First-principles data

Crystal  Space group  Theory  Volume [Å³ per atom]
Ru2Co2NiSi10  R3m  DFT (PBEsol)  13